DFT results

r2SCAN meta-GGA run on CsCl-type PdZr finished: magnetic moment per atom = 0.00 μ_B/atom
r2SCAN+U run on InCrO3 (R-3) (remark: the magnetic order is undecided) finished: magnetic moment per atom = 0.60 μ_B/atom
r2SCAN+rVV10 run on LiNi₂Sb₂Sc (P4̄m2, No. 115) finished: magnetic moment per atom = 0.00 μ_B/atom
r2SCAN meta-GGA run on CsLuF4 (P21/c) finished: magnetic moment per atom = 0.00 μ_B/atom
r2SCAN+rVV10 run on Ga3IrSeS2 (Cm) finished: magnetic moment per atom = 0.00 μ_B/atom
r2SCAN+rVV10 run on In3SeBr3 (Pmc21) finished: magnetic moment per atom = 0.00 μ_B/atom
r2SCAN meta-GGA run on CaRe2O8 (I-4) finished: magnetic moment per atom = 0.00 μ_B/atom
r2SCAN meta-GGA run on nickel(II) oxide (Fm3̄m, No. 225) finished: magnetic moment per atom = 0.00 μ_B/atom
r2SCAN+rVV10 run on F₃H₂O (P2, No. 3) finished: magnetic moment per atom = 0.00 μ_B/atom
r2SCAN+D3 run on antimony tribromide (R3c, No. 161) finished: magnetic moment per atom = 0.00 μ_B/atom
r2SCAN+rVV10 run on BMgN₃Zn₂ (P6₃mc, No. 186) finished: magnetic moment per atom = 0.00 μ_B/atom
r2SCAN meta-GGA run on KLaS4 (P4/nbm) finished: magnetic moment per atom = 0.00 μ_B/atom
HSE06 hybrid DFT run on K2Zr(BO3)2 (R-3m) finished: magnetic moment per atom = 0.00 μ_B/atom
HSE06 hybrid DFT run on LiCu3O2 (Pccm) finished: magnetic moment per atom = 0.00 μ_B/atom
HSE06 hybrid DFT run on paraelectric hexagonal GaO₃Y finished: magnetic moment per atom = 0.00 μ_B/atom
HSE06 hybrid DFT run on BaLa₂MgO₅ (Immm, No. 71) finished: magnetic moment per atom = 0.00 μ_B/atom
r2SCAN meta-GGA run on Rb2HgSnSe4 (I-42m) finished: magnetic moment per atom = 0.00 μ_B/atom
r2SCAN+rVV10 run on Cl₅K₃Pd (Pnma, No. 62) finished: magnetic moment per atom = 0.00 μ_B/atom
r2SCAN meta-GGA run on SrThAs2 (R-3m) finished: magnetic moment per atom = 0.00 μ_B/atom
r2SCAN meta-GGA run on HInNi₃ (Pm3̄m, No. 221) finished: magnetic moment per atom = 0.00 μ_B/atom
DFT-LDA run on BaLaSi₄ (I4̄m2, No. 119) finished: magnetic moment per atom = 0.00 μ_B/atom
r2SCAN meta-GGA run on Ba₈Pd₃ (R3̄, No. 148) finished: magnetic moment per atom = 0.00 μ_B/atom
r2SCAN+rVV10 run on As₂CaCu₄ (R3̄m, No. 166) finished: magnetic moment per atom = 0.00 μ_B/atom
HSE06 hybrid DFT run on MgGaGeN3 (P21) finished: magnetic moment per atom = 0.00 μ_B/atom